wurtzite-structure GaN with 33.3% of its cation sites occupied by Y, (0001) film biaxially strained by -2%, one Ga₃₂Y₁₆N₄₈ SQS, P reversal in 48 f.u., lowest path found, path unconstrained by HSE06 on r2SCAN+rVV10 geometries (remark: not checked against measurements) => switching barrier 41.1 meV per formula unit
the reaction Hf(N(CH3)2)3(NH2)* → Hf(N(CH3)2)2(NH2)* + N(CH3)2* on Hf/N-terminated HfN(100) by harmonic transition-state theory on r2SCAN+rVV10//rev-vdW-DF2 (remark: the same calculation in rev-vdW-DF2 missed its lab check on barriers; the program warned about an electronic state) => log10 of the backward rate constant in s⁻¹ (300 °C, per site at unit coverages) 5.7
3C-SiC (space group F-43m), Cr on Si's site by r2SCAN with HSE06 band edges (remark: less sure for a partly filled d or f shell; this method missed its lab check) => transition level above valence band (+1/0) 0.58 eV, transition level below conduction band (+1/0) 1.64 eV; vs lab value: SiC (4H, P63mc): defect level below the conduction band 0.74 eV (for Cr, donor)
copper adatom on free-standing single-layer 1T-HfS₂ by rev-vdW-DF2 (remark: a shallow level, mostly set by the cell's size; depends on the cell's size; such values missed their lab check) => transition level above valence band (+1/0) 0.98 eV, transition level below conduction band (+1/0) 0.25 eV, transition level relative to the vacuum level (+1/0) -5.54 eV
InGaZnO₄ quenched into the amorphous state at 3 K ps⁻¹, In atom (bonded to 5 O; 3.44 Å from the defect) at an O vacancy holding two H (charge 0; as two H on metals; the missing O was bonded to 3 In and 1 Zn; nearest metals Zn at 1.9 Å, In at 2.2 Å, In at 2.2 Å, In at 2.3 Å and Ga at 3.1 Å) by r2SCAN (remark: not checked against measurements; a learned potential made the glass; with the core hole its sign may differ) => initial-state In 1s binding-energy shift (relative to its element's mean in the defect-free film) -0.04 eV, initial-state In 1s binding-energy shift (relative to the same atom without the defect) 0.00 eV
fifth intermediate in the aqueous cleavage of the Si-O bond of SiF3-OGe(OH)3 (a cluster model of SiGe's oxide) by water (helped by H3PO4), 3 further explicit waters, etchant at 1 mol/L, associative path; at this point: adduct by ωB97M-V/SMD//B3LYP-D4 => Si-O Wiberg bond order (bond to the leaving group) 0.45, intrinsic atomic orbital charge on the central Si 2.04 e, intrinsic atomic orbital charge on the leaving O -0.82 e
unsupported slab model of β-Ga₂O₃(001) built from 6 cation layers of the C2/m crystal, indexed on a 12.2 × 3.0 × 5.8 Å cell, 2×1 cell, with 2 × (O replaced by NH) on each face per 37 Å² cell by one-shot HSE06 on r2SCAN+rVV10 orbitals and geometries (remark: not checked against measurements) => surface energy (mean of both faces, relative to the crystal and free NH3 and H2O at 0 K) 1.7 J/m2, energy relative to the bulk β (C2/m) phase and free NH3 and H2O at 0 K 324.6 meV per cation, energy change from the bare film (per O replaced by NH, taking up NH3 and giving off H2O, negative if favorable) 0.265 eV
CH₃C(CH)O adsorbate on NiSi₂(111), Si-terminated by rev-vdW-DF2 => shortest bond from adsorbate C to surface Si 1.86 Å, shortest bond from adsorbate O to surface Si 1.69 Å, longest C-H bond length within the adsorbate 1.10 Å, longest C-C bond length within the adsorbate 1.50 Å, C-O bond length within the adsorbate 1.36 Å